Within revPBE, the V$_{Se}$ (q = 0) defect in a sheet of Ge$_{2}$SSe (supercell size: 32 atoms) (remark: doubtful) is found to have an ionization potential of 4.39 eV. Within HSE03, the (010) face of monoclinic InN$_{4}$ScY$_{2}$ (#12) (8.4 Å thick film) is found to have an ionization potential of 3.76 eV. A (010)-oriented surface of NaLi2Sc3N3Cl3 (Cm, No. 8) (5.0-Å-thick slab) was studied in HSEsol, where its ionization potential equals 5.52 eV. Within optB86b-vdW, a freestanding sheet of rhombohedral BiSbTe$_{3}$ (#160) (1 layer thick) is found to have an ionization potential of 5.21 eV. The (10$\bar{1}$0) face of wurtzite magnesium oxide (#186) (14.3 Å thick film) was studied in DFT-LDA, where its ionization potential equals 5.74 eV. Experimentally, MgO (Fm-3m) has an ionisation energy of 6.7 eV (MIES). A sheet of BiSbBr6 (C2) (1 layer) was studied in vdW-DF-cx, where its ionization potential equals 6.88 eV. The (0001) surface of AgCu3O2 (R-3m) (6.1 Å film) was studied in HSE06 hybrid DFT, where its ionization potential equals 6.26 eV. The (100) face of orthorhombic Al$_{2}$As$_{2}$In$_{3}$Sb$_{3}$ (#44) (4.4 Å thick film) was studied in DFT (PBE), where its ionization potential equals 4.91 eV. Within PBE+D3, a sheet of InTe (P-6m2) (2 layers) (remark: doubtful) is found to have an ionization potential of 5.04 eV. The (010) face of orthorhombic AlGaInP$_{3}$ (#44) (4.0 Å thick film) was studied in HSE06@PBE, where its ionization potential equals 5.98 eV. Within HSE06 hybrid DFT, a freestanding sheet of GaInSSe (remark: doubtful) is found to have an ionization potential of 6.78 eV. Within r2SCAN+rVV10, a freestanding sheet of monoclinic S$_{3}$SeW$_{2}$ (#8) (layer count 2) (remark: doubtful) is found to have an ionization potential of 5.74 eV. Within HSE06 hybrid DFT, the (110) face of rock-salt barium sulfide (13.7 Å thick film) is found to have an ionization potential of 4.45 eV. In experiments on BaS (cubic, Fm-3m), the ionisation energy is 4.9 eV (298 K, photoelectric threshold). Within PBE+D3(BJ), a freestanding sheet of tetragonal Sb$_{2}$OS$_{2}$ (antimony oxysulfide) (#129) (layer count 2) is found to have an ionization potential of 4.44 eV. Within HSE06@PBE, a (10$\bar{1}$0)-oriented slab of ZnTe (zinc telluride) (~7 Å thick, outermost Te replaced by Se) is found to have an ionization potential of 6.25 eV. The (001) face of α-lead fluoride (#62) (11.5 Å thick film) was studied in DFT-LDA, where its ionization potential equals 6.45 eV. The Hf$_{Nb}$ defect in a sheet of Br$_{2}$NbSe$_{2}$ (1 out of 6) was studied in DFT (PBEsol), where its ionization potential equals 4.98 eV. Within RPBE, a freestanding sheet of monoclinic S$_{4}$SnTi (#10) (1 layer thick) is found to have an ionization potential of 6.09 eV. A freestanding sheet of monoclinic PtS$_{8}$SnZr$_{2}$ (#12) (1 layer thick) was studied in PBE+D3(BJ), where its ionization potential equals 6.32 eV. Within HSE06@PBE, the (10-10) surface of BaCa2F6 (P-3m1) (3.5 Å film) is found to have an ionization potential of 9.67 eV. The (001) face of monoclinic HfZrO$_{4}$ (HZO) (#4) (5.2 Å thick film) was studied in DFT (PBE), where its ionization potential equals 4.39 eV. The (11-20) surface of SrCaO2 (P-6m2) (5.1 Å film) was studied in DFT (PBEsol), where its ionization potential equals 2.46 eV. Within DFT-LDA, a freestanding sheet of hexagonal SSeSn (#186) (1 layer thick) (remark: doubtful) is found to have an ionization potential of 6.44 eV. Within DFT (PBEsol), the (001) face of cubic sodium thioantimonate (14.2 Å thick film) is found to have an ionization potential of 6.15 eV.